{"formula": "non-crystalline InGaZnO4", "case": "Ga atom (bonded to 4 O; 3.73 Å from the defect) at an O vacancy holding one H (charge -1; as H on metal; the missing O was bonded to 2 In and 1 Ga; nearest metals In at 1.9 Å, In at 2.5 Å, Ga at 3.1 Å, Ga at 3.7 Å and Ga at 3.8 Å)", "xc": "HSE06 on r²SCAN geometries", "remark": "such values missed their lab check; a learned potential made the glass; it may ionize in a larger cell; metals trap two of the electrons, and in HSE06 such forms are almost never as stable as charge +1", "⁷¹Ga quadrupolar coupling constant C_Q [MHz]": -13.8}